{"formula": "solid Ru(C5H5)2", "case": "molecular crystal, space group Pnma, 4 formula units per primitive cell", "xc": "rev-vdW-DF2", "average Ru–C bond length [Å]": 2.188, "minimum intermolecular C–H distance [Å]": 2.82, "min. intermol. H-H dist. [Å]": 2.31, "min. intermol. C-C dist. [Å]": 3.52, "minimum intermolecular Ru–C distance [Å]": 4.08}
{"formula": "Ru(C11H16N)2 in the solid state", "case": "molecular crystal, space group P21212, 2 formula units per primitive cell, hypothetical packing copied from the Fe analogue", "xc": "rev-vdW-DF2", "average Ru–C bond length [Å]": 2.199, "min. intermol. H-H dist. [Å]": 2.16, "minimum intermolecular C–H distance [Å]": 2.81, "min. intermol. C-C dist. [Å]": 3.42}
{"formula": "solid Ru(C12H13)(C5H5) (C12H13 has SMILES C1=CC(CCc2ccc[cH-]2)=CC1)", "case": "molecular crystal, space group P21/c, 4 formula units per primitive cell, hypothetical packing copied from the Fe analogue, an ordered model of a disordered crystal", "xc": "rev-vdW-DF2", "average Ru–C bond length [Å]": 2.188, "minimum intermolecular C–H distance [Å]": 2.71, "min. intermol. H-H dist. [Å]": 2.18, "min. intermol. C-C dist. [Å]": 3.54, "minimum intermolecular Ru–C distance [Å]": 4.11}
{"formula": "solid Ru(GeCl3)2(CO)4", "case": "molecular crystal, space group P21, 4 formula units per primitive cell", "xc": "rev-vdW-DF2", "average Ru–C bond length [Å]": 1.963, "average Ru–Ge bond length [Å]": 2.539, "min. intermol. Cl-Cl dist. [Å]": 3.39, "minimum intermolecular Cl–C distance [Å]": 3.39, "min. intermol. O-O dist. [Å]": 2.92, "minimum intermolecular Ru–Cl distance [Å]": 4.13}